Calculations on Mg2Lu (P4/nmm) with DFT-PBE yield a volumetric mass density of 4.96 g/cm3, an E_hull (compound itself excluded from the hull) of -2 meV/atom, a cohesive energy E_c of 2.42 eV atom⁻¹ and a DOS at the Fermi level of 0.68 per eV per atom.

With r2SCAN+D4, we obtain for tetragonal bismuth oxyiodide (P4/nmm) a volumetric mass density of 7.83 g/cm3 and an E_hull (compound itself excluded from the hull) of -35 meV/atom. When BiOI (P4/nmm) is measured, the density is 7.92 g/cm³.

Calculations on Pb2GeSiO6 (P-31c) with r2SCAN+rVV10 yield a volumetric mass density of 6.96 g/cm3, an E_hull (compound itself excluded from the hull) of 46 meV/atom and a cohesive energy E_c of 5.18 eV atom⁻¹.

With DFT-r2SCAN, we obtain for V2Nb3Si3 (P63/mcm) a volumetric mass density of 6.56 g/cm3, an E_hull (compound itself excluded from the hull) of 20 meV/atom, a cohesive energy E_c of 6.01 eV atom⁻¹ and a DOS at the Fermi level of 0.69 per eV per atom.

With r2SCAN+rVV10, we obtain for ε-zirconium dihydride (I4/mmm) a volumetric mass density of 5.67 g/cm3, an E_hull (compound itself excluded from the hull) of -59 meV/atom, a cohesive energy E_c of 4.21 eV atom⁻¹ and a DOS at the Fermi level of 0.18 per eV per atom. As measured, it has a density of 5.61 g/cm³ (298 K) and a cohesive energy of 4.19 eV per atom.

With DFT-r2SCAN, we obtain for Ni4SiP (P-6) a volumetric mass density of 7.44 g/cm3 and a DOS at the Fermi level of 0.37 per eV per atom.

Calculations on Sr2HgBr6 (R-3) with rev-vdW-DF2 yield a volumetric mass density of 4.65 g/cm3 and an E_hull (compound itself excluded from the hull) of 61 meV/atom.

With r2SCAN+rVV10, we obtain for PtKSb (P63/mmc) a volumetric mass density of 6.68 g/cm3, an E_hull (compound itself excluded from the hull) of 135 meV/atom, a cohesive energy E_c of 3.69 eV atom⁻¹ and a DOS at the Fermi level of 0.74 per eV per atom.

With r2SCAN+rVV10, we obtain for AcPtSi (P4/nmm) a volumetric mass density of 10.59 g/cm3, an E_hull (compound itself excluded from the hull) of 304 meV/atom, a cohesive energy E_c of 5.79 eV atom⁻¹ and a DOS at the Fermi level of 0.68 per eV per atom.

With DFT-r2SCAN, we obtain for C15 Laves phase Rh2Ba a volumetric mass density of 9.37 g/cm3, an E_hull (compound itself excluded from the hull) of 23 meV/atom, a cohesive energy E_c of 4.44 eV atom⁻¹ and a DOS at the Fermi level of 0.80 per eV per atom.

With DFT-r2SCAN, we obtain for cubic Laves phase terbium dialuminide a volumetric mass density of 5.84 g/cm3, an E_hull (compound itself excluded from the hull) of -89 meV/atom and a DOS at the Fermi level of 0.71 per eV per atom. In experiments on it, the density is 5.807 g/cm³ (X-ray density).

With optB86b-vdW, we obtain for tetragonal YOCl (P4/nmm) a volumetric mass density of 4.65 g/cm3 and an E_hull (compound itself excluded from the hull) of -109 meV/atom.